[DFT (LDA)] ordered InSe0.25S1.75 [Cm] (remark: doubtful: it includes the strain energy of another functional's geometry): alloy formation enthalpy from the C2/m parent compounds InSe2 and InS2 = 7.142 meV atom⁻¹